Compound  Case  Functional  Remark  Segregation energy from a substitutional site in bulk WSi2 (negative if bound) [eV]
B on the Si site at the (114)[1-10] symmetric tilt grain boundary in C11b WSi₂  replacing silicon 2.6 Å from the grain-boundary plane, one solute atom for every 0.82 nm²  r²SCAN  not checked against measurements  -0.27